Simulation summary

Compound & Case & Functional & Remark & Result \\
\hline
Al$_{2}$O$_{3}$ on SiO$_{2}$/Si(001) & O atom (bonded to 2 Si at 1.62 to 1.68 Å with an angle of 132°; 3.5 Å from the defect's centre; 0.8 Å into the amorphous SiO2 from the Si/SiO2 interface at the channel's upper face) at a Si dangling bond (backed by three Si) (charge -1; 0.2 Å into the Si from the Si/SiO2 interface at the channel's upper face) in a stack & PBEsol ΔSCF on HSE06 geometries & atoms' shifts narrowly missed their lab check; one small model of the interface & defect-induced shift in the O 1s binding energy of the same atom -0.50 eV; O 1s binding-energy shift excluding final-state screening, vs. the same atom with no defect -0.49 eV; core-hole screening contribution to the O 1s shift with respect to the same atom in the absence of the defect -0.01 eV \\
bromellite (beryllium monoxide) & complex of fluorine on the oxygen site and fluorine on the oxygen site ($\mathrm{F_{O}}$–$\mathrm{F_{O}}$), most stable configuration of each charge state & r2SCAN meta-GGA & not checked against measurements & (0/2-) transition level above the valence band 7.44 eV; pressure coefficient of ε(0/-2) − E$_{V}$ 29 meV/GPa; pressure coefficient of the energy separation from the (0/-2) level up to the CBM 20 meV/GPa \\
single Mn atom adsorbed on Cu(100) at a biaxial strain of −3% & - & RPBE & not checked against measurements & hopping diffusion barrier E$_{hop}$ along the lowest-barrier direction 0.377 eV \\
amorphous In-Ga-Zn oxide (In:Ga:Zn = 2:3:1) & Ga atom (with a share of the trapped electrons; neighbours O at 1.96, 1.96 and 1.99 Å; nearest metal Zn at 2.32 Å; 2.84 Å from the defect) at interstitial H (charge -1; as a hydroxyl; nearest metals In at 2.6 Å, Ga at 2.8 Å, In at 2.9 Å, Ga at 3.0 Å and In at 3.1 Å) & r2SCAN meta-GGA & a learned potential made the glass; metals trap two of the electrons, and in HSE06 such forms are almost never as stable as charge +1; includes a lasting rearrangement of the glass & number of s electrons gained within the atom's sphere on introducing the defect 0.24 \\
a shorted capacitor of tetragonal (P4mm) PbZr0.5Ti0.5O3 (001) between Ir(001) electrodes & 16 cation planes thick, ending in (Zr,Ti)O2 below and PbO above, ordered alloy, fcc Ir strained to fit the film, abrupt single-domain model, polarized toward the top interface, at the interface that the polarization points toward & r2SCAN+rVV10 & not checked against measurements & number of contacts from film Pb to electrode Ir, normalized by interface area 6.3 per nm²; shortest Pb(film)–Ir(electrode) distance 2.71 Å; interatomic distance averaged over Pb(film)···Ir(electrode) contacts 2.71 Å \\
non-crystalline In–Ga–Zn oxide with [In]:[Ga]:[Zn] = 2:1:3 & Zn atom (bonded to 4 O; 2.47 Å from the defect) at interstitial H (charge +1; as a hydroxyl; nearest metals Zn at 2.3 Å, Zn at 2.5 Å, Zn at 2.5 Å, Zn at 2.6 Å and Ga at 2.8 Å) & HSE06 on r2SCAN geometries & such values missed their lab check; a learned potential made the glass & electric quadrupole interaction constant C_Q(⁶⁷Zn) -26.6 MHz \\
α-cristobalite SiO$_{2}$(101) with a single-silanol density of 4.9 nm⁻² & band of the Mo-O stretch of O bonded to Mo and Si (mixed with the Si-O stretch of O bonded to Mo and Si; one mode per cell) at the reacting site before the step O-MoCl4* + AlMe3 → O-MoMeCl3* + AlMe2Cl (earlier: MoCl5 binds at O-H and loses Cl as HCl), simulation cell of 1.6 nm² & DFT (PBEsol) & not checked against measurements & I$_{IR}$ per cell (E ⊥ surface) 380 km/mol \\
Si substituting for Mo at the tetragonal MoSi$_{2}$(110)/Ta-terminated WC-type TaN(0001) coincidence interface & single antisite per 0.71 nm², domain-matched 4:9 in surface cells, rotated 0.1°, residual strain of 2.8% and 2.5% in the TaN & RPBE & not checked against measurements; an idealized interface, with no sites tried inside the TaN & E$_{seg}$ at the most stable segregation site, relative to a substitutional site in bulk MoSi$_{2}$ (negative if bound) -3.40 eV \\